Calculated properties

DFT-PBEsol run on Sn₂Ge₃C in P3m1, biaxially strained by +1.2% in the (101̄0) plane finished: lowest optical phonon at the zone centre (negative if imaginary) = 43.52 cm⁻¹
AM05 run on ScRh₃ in P6₃/mmc finished: lowest optical phonon at the zone centre (negative if imaginary) = 100.5 cm⁻¹
r2SCAN+D3(BJ) run on Bi₃GaSe₆ in R3m, keeping the Bi₃InSe₆ lattice finished: lowest optical phonon at the zone centre (negative if imaginary) = -37.47 cm⁻¹
DFT-PBEsol run on Cs₃RbSe₂ in P4̄m2 finished: lowest optical phonon at the zone centre (negative if imaginary) = 37.83 cm⁻¹, mean electronic relative permittivity = 3.614, long-wavelength refractive index (mean over directions) = 1.901
BEEF-vdW run on YAuSSe in Cmm2 finished: lowest optical phonon at the zone centre (negative if imaginary) = -28.58 cm⁻¹
DFT-r2SCAN run on Sr₂Mg₂HfScAu₄ in C222, keeping the Sr₂Mg₂HfScPt₄ lattice finished: lowest optical phonon at the zone centre (negative if imaginary) = 55.44 cm⁻¹
DFT-r2SCAN run on IrPt₂Pd in P4/mmm, keeping the CoPt₂Pd lattice finished: lowest optical phonon at the zone centre (negative if imaginary) = 92.05 cm⁻¹
HISS run on Li₃VSe₂Te₂ in Cmm2 finished: lowest optical phonon at the zone centre (negative if imaginary) = 36.66 cm⁻¹
DFT-PBEsol run on HfTiC in Pmn2₁ finished: lowest optical phonon at the zone centre (negative if imaginary) = 57.36 cm⁻¹, electron-phonon coupling constant λ = 0.370, electrons' mean free path at 300 K = 4.665 nm
DFT-PBEsol run on ScZrSnN in P63mc finished: lowest optical phonon at the zone centre (negative if imaginary) = 64.35 cm⁻¹, resistivity from phonons at 300 K (in the basal plane) = 16.61 μΩ cm, resistivity from phonons at 300 K (along c) = 36.93 μΩ cm, electron-phonon coupling constant λ = 0.364, electrons' mean free path at 300 K = 8.118 nm
MACE-MPA-0 (machine-learned potential) run on Ba₃NbSn₂O₉ in P3̄m1 finished: lowest optical phonon at the zone centre (negative if imaginary) = 83.03 cm⁻¹
DFT-PBEsol run on Ta₂Pd in P4/nmm finished: lowest optical phonon at the zone centre (negative if imaginary) = 82.32 cm⁻¹
rVV10 run on TiSeTe in P-3m1 finished: lowest optical phonon at the zone centre (negative if imaginary) = 27.99 cm⁻¹
PET-OMAD-S (machine-learned potential) run on HfFeGa₅ in P4/mmm, uniaxial strain ε = -2.4% along [100] finished: lowest optical phonon at the zone centre (negative if imaginary) = 87.10 cm⁻¹
DFT-r2SCAN run on epsilon-bismuth(III) oxide, biaxially strained by +3% in the (100) plane finished: lowest optical phonon at the zone centre (negative if imaginary) = 22.05 cm⁻¹, mean electronic relative permittivity = 5.066, long-wavelength refractive index (mean over directions) = 2.251 [experiment: unstrained Bi2O3 (monoclinic, P21/c): refractive index = 2.45 (at 589 nm, only one index listed)]
MACE-MPA-0 (machine-learned potential) run on TaNbMo₈ in Cmmm, biaxially strained by +2% in the (001) plane finished: lowest optical phonon at the zone centre (negative if imaginary) = 100.3 cm⁻¹